Computed values

Crystal; Space group; System; Theory; Remark; Result
OH-terminated amorphous InGaZnO4 (6.9 OH nm⁻²); -; "Hf atom (in C6H17HfN2O; bonded to O and 2 N, and to 3 O of the surface) of the adsorbed product of the step O-Hf(NEtMe)3* + H2O → O-Hf(NEtMe)2(OH)* + HNEtMe (earlier: Hf(NEtMe)4 binds at O-H and loses NEtMe as HNEtMe), 0.86 nm⁻² coverage"; r²SCAN on r²SCAN+rVV10 geometries; "one small patch, and a learned potential made the glass; the surface is metastable, as it has a lower form; the product may have lower forms"; "Q_Bader of Hf (ground state) 2.57 e; atoms-in-molecules (AIM) charge on Hf with the core vacancy present and its charge counted 2.66 e; extra electrons in the adsorbate's Bader volumes with the core hole relative to the ground state (overestimate of charge transfer) 0.35"
ZnTe; F-43m; Bi on Zn's site, in its lowest form at each charge; r2SCAN; not checked against measurements; "relaxation volume ΔV_rel of the 0 charge state 28.3 Å³; slope of the defect formation energy versus biaxial strain in the (001) plane (tensile positive) for charge state 0 -81 meV/%; dE_f/dε for uniaxial stress ∥ [110] (ε > 0 in tension, q = 0, min. over orientations) -50 meV/%; highest slope of formation energy vs. tensile strain among defect orientations, uniaxial stress along [110], charge 0 -30 meV/%"
amorphous multicomponent oxide with In, Ga and Zn cations in a mole ratio of 3:2:1; -; "Ga atom (with a share of the trapped electrons; neighbours O at 1.88, 1.90 and 1.91 Å; nearest metal In at 2.68 Å; 1.76 Å from the defect) at an O vacancy (charge 0; the missing O was bonded to 1 In, 2 Ga and 1 Zn; nearest metals Ga at 1.8 Å, In at 1.8 Å, Zn at 2.5 Å, Ga at 2.5 Å and Ga at 3.5 Å)"; HSE06 on r²SCAN geometries; "such values missed their lab check; a learned potential made the glass"; "⁷¹Ga NMR quadrupolar coupling parameter C_Q -14.8 MHz; η (EFG) 0.39"
Si(110) slab with H atoms on the remaining surface sites; -; band of the Si-H stretch of SiH bonded to Ge and two Si (one mode per cell) beside the reacting site before the step Si2H6(g) → Si2H5* + H* (at two bonded surface atoms (bare Ge and bare Ge)), slab model with a cell area of 1.3 nm²; rev-vdW-DF2; -; wave number (harmonic) 2049 1/cm
amorphous Si3N4 bearing 4.3 NH2 groups and 4.3 NH groups per square nanometer; -; F atom (bonded to Si of the surface) of reacted hexafluorobutadiene (split into C4F5 (on N) and F (on Si)), 0.86 nm⁻² coverage; PBEsol ΔSCF on r²SCAN+rVV10 geometries; "not checked against measurements; one small patch, and a learned potential made the glass; the surface is metastable, as it has a lower form; other products may be lower"; shift in F 1s binding energy relative to F–C in gaseous C4F6 at 1.31 Å bond length -5.10 eV
gas-phase protolysis of cyclopentadienylindium(I) with CH3CH2OH to In(CH3CH2O) + CpH; -; -; transition-state theory with Eckart tunneling on CCSD(T)//ωB97X-D3(BJ); "the same calculation in ωB97M-V missed its lab check on rates; its basis overbinds saddles with such heavy atoms, so the barrier is probably too low"; "base-10 logarithm of the limiting high-pressure rate constant k_∞ in cm³ molecule⁻¹ s⁻¹ at 100 °C -23.2; base-10 logarithm of the limiting high-pressure rate constant k_∞ in cm³ molecule⁻¹ s⁻¹ at 200 °C -21.2; base-10 logarithm of the limiting high-pressure rate constant k_∞ in cm³ molecule⁻¹ s⁻¹ at 300 °C -20.0; base-10 logarithm of the limiting high-pressure rate constant k_∞ in cm³ molecule⁻¹ s⁻¹ at 400 °C -19.1"
SiH2Cl2* dissociation to SiH2Cl* + Cl* on the (10-12) face of Si-terminated TaSi2 carrying 3.9 N(CH3)2 per nm²; -; periodic surface cell of 1.53 square nanometres; RPBE//rev-vdW-DF2; "an adsorbed state may be short-lived; it may split as it lands; the layer rearranges into a higher form than its reference, and a lower one may exist; further bonds break past the saddle; the reactant is unbound in this method, so this means little"; activation barrier relative to the adsorbed reactant 1.70 eV
amorphous gallium-zinc oxide (2:1 Ga:Zn); -; "Ga atom (bonded to 4 O; 3.52 Å from the defect) at an O vacancy holding one H (charge -1; as H on metal; the missing O was bonded to 3 Ga; nearest metals Ga at 1.7 Å, Ga at 1.8 Å, Ga at 2.2 Å, Zn at 2.9 Å and Ga at 3.1 Å)"; r2SCAN; "not checked against measurements; a learned potential made the glass; metals trap two of the electrons; without the cell's charged background, about 0.2 eV higher per unit of positive charge; with the core hole its sign may differ"; "Ga 1s XPS binding energy shift (initial-state approximation) referenced to the mean of all Ga sites in the defect-free film 0.25 eV; initial-state ΔBE(Ga 1s) vs. the same atom without the defect -0.04 eV"
perovskite BaZrO3 with 1 substitutional Zn_Zr and 1 V_O in 8 formula units; -; zero-stress geometry with Cm symmetry, lowest-energy atomic arrangement found, axes chosen so that a_pc ≤ b_pc ≤ c_pc; PBEsol; "the same calculation in r2SCAN+rVV10 missed its lab check; the cell is polar, so this may be a frozen ferroelectric's response"; "ω_soft (E ∥ a) 197 1/cm; soft-mode frequency along the b axis 197 1/cm; c-axis soft-mode frequency 80 1/cm; proportion of the ionic dielectric response along a arising from the soft phonon 0.14; soft-mode fraction of the ionic dielectric constant along b 0.14; fraction of the c-axis ionic permittivity due to the soft mode 0.15"
amorphous multicomponent oxide with In, Ga and Zn cations in a mole ratio of 4:1:1; -; "O atom (bonded to 2 In and 1 Ga; 2.82 Å from the defect) at interstitial H (charge -1; as a hydroxyl; nearest metals Ga at 2.4 Å, In at 2.7 Å, In at 2.7 Å, In at 2.9 Å and In at 3.1 Å)"; HSE06 on r²SCAN geometries; "such values missed their lab check; a learned potential made the glass; metals trap two of the electrons, and in HSE06 such forms are almost never as stable as charge +1; includes a lasting rearrangement of the glass"; oxygen-17 quadrupolar coupling C_Q 5.43 MHz
(001)-oriented polar orthorhombic Hf0.5Zr0.5O2 (space group Pca2_1) between short-circuited tantalum-terminated TaC(111) electrodes; -; 8 cation layers, ordered alloy, rock-salt TaC strained to match the film, abrupt interfaces, single domain, polarization referenced to cubic fluorite; PBEsol with a finer k-mesh on r²SCAN+rVV10 geometries; "the same calculation in r2SCAN+rVV10 missed its lab check; includes any change in the interface's bonding"; change in the interfacial barrier E_C − E_F on ferroelectric switching (P away from minus toward the electrode) -0.71 eV
surface reaction SiH3CH3* → SiH2CH3* + H* over NiSi(111) (Ni/Si termination) at a Me-amd coverage of 1.9 per nm²; -; 1.54 nm² cell, Me-amd: N,N'-dimethylacetamidinate; harmonic transition-state theory on r²SCAN+rVV10//rev-vdW-DF2; "the same calculation in rev-vdW-DF2 missed its lab check on clean surfaces' barriers; the layer rearranges into a higher form than its reference, and a lower one may exist; the search may have missed a lower arrangement of the layer"; common logarithm of the rate constant of the back reaction in s⁻¹ per site, at 300 °C and unit coverages -0.1